At the MACE-MPA-0 (machine-learned potential) level, Mg₃CdO₄ in Imm2, orthorhombic (remark: without LO-TO splitting) shows a highest Γ-point phonon frequency of 564 1/cm.
According to HSE06, ScIrSi₃ in I4mm, tetragonal (remark: without LO-TO splitting) has a highest Γ-point phonon frequency of 463 1/cm.
According to PBEsol, Ti₃Mn₂Pd in P4/mmm, tetragonal (in the Hf₃Mn₂Pd lattice) (remark: without LO-TO splitting) has a highest Γ-point phonon frequency of 295 1/cm.
At the r2SCAN level, CsCdP in P4/nmm, tetragonal (remark: without LO-TO splitting) shows a highest Γ-point phonon frequency of 244 1/cm.
At the r2SCAN level, La2GaFeO6 in R-3 (remark: not the ground state; without LO-TO splitting) shows a highest Γ-point phonon frequency of 702 1/cm.
At the PET-MAD-S 1.6 (machine-learned potential) level, SrMgZn5 in I-4m2 (remark: without LO-TO splitting) shows a highest Γ-point phonon frequency of 313 1/cm.
According to PBEsol, Hg₆SeTe₅ in P3m1, trigonal (remark: without LO-TO splitting) has a highest Γ-point phonon frequency of 159 1/cm.
At the PBEsol level, ZnBeSe₂ in I-42d, tetragonal (remark: without LO-TO splitting) shows a highest Γ-point phonon frequency of 523 1/cm.
According to LDA, Ca₄AsSbO in I4mm, tetragonal (remark: without LO-TO splitting) has a highest Γ-point phonon frequency of 402 1/cm.
According to r2SCAN, Sc9Hf2Zr in Immm (-2.25% uniaxial strain along [010], other dimensions held) (remark: without LO-TO splitting) has a highest Γ-point phonon frequency of 215 1/cm.
At the r2SCAN level, Na₂WO₂F₄ in C2/m, monoclinic (remark: without LO-TO splitting) shows a highest Γ-point phonon frequency of 900 1/cm.
According to HSE06, La₃In₂Ga in P-3m1, trigonal (+1.5% uniaxial deformation along [11-20], cell otherwise fixed) (remark: without LO-TO splitting) has a highest Γ-point phonon frequency of 146 1/cm.